* monoclinic LiHg2(NO3)2 (C2/m): r2SCAN volume per atom 14 Å^3/atom
* triclinic C26H24N2O4 (P-1): r²SCAN+rVV10 effective mass m_n* for electrons 13° away from [11−1] 2.3 m_e, effective electron mass at 28° to the a direction 4.4 m_e, effective mass m_n* for electrons 25° away from [1−1−1] 7.6 m_e
* monoclinic MgSn(PO4)2 (C2/m): r²SCAN shifted to the HSE06 gap RI (long-wavelength limit) 1.68, optical permittivity ε_opt 2.81, refractive index at a wavelength of 589 nm 1.69, long-wavelength birefringence 0.042, birefringence at a wavelength of 589 nm 0.043, Abbe coefficient 66
* orthorhombic CrB4 (chromium tetraboride) (Pnnm): r2SCAN lightness (L*) 72, CIELAB a* 3, b* (CIELAB color) -5, CIE 1976 a,b chroma 6
* hexagonal Sc6PtBi2 (P-62m): r2SCAN Sc 3d contribution to N(E_F) in states per eV per Sc atom 0.85, Pt 5d contribution to N(E_F) in states per eV per Pt atom 0.15, Bi 6s contribution to N(E_F) in states per eV per Bi atom 0.008, Bi 6p contribution to N(E_F) in states per eV per Bi atom 0.055
* Ca2Cu3Ga (P63/mmc): r2SCAN minimum copper–gallium bond distance d_min 2.63 Å, minimum calcium–copper bond distance d_min 3.05 Å
* orthorhombic ZrZnIn (Amm2): r2SCAN theoretical E_g 0.0 eV
* Nb5Ir4Pt (P4/mmm): r2SCAN ρλ product along the least favorable axis 10.8 ×10⁻¹⁶ Ω m²
* monoclinic Pd2Au2Zn3 (C2/m): r2SCAN C46 -8.7 GPa
* monoclinic C7H5FO3 (P2_1/c): r²SCAN+rVV10 shifted to the HSE06 gap RI (long-wavelength limit) 1.79, optical permittivity ε_opt 3.20, refractive index at a wavelength of 589 nm 1.85, long-wavelength birefringence 0.287, birefringence at a wavelength of 589 nm 0.317, Abbe coefficient 17
* CdSb2 (P-3m1): HSE06 theoretical E_g 0.0 eV
* LaNiPdSnAs (P4/nmm): r2SCAN lanthanum electric field gradient (V_zz) -4.14 ×10²¹ V/m², La-site field-gradient asymmetry parameter 0.00, magnitude of e²qQ/h at the La site 20.6 MHz, highest-frequency La NQR line 4.42 MHz, nickel electric field gradient (V_zz) -1.24 ×10²¹ V/m², Ni-site field-gradient asymmetry parameter 0.00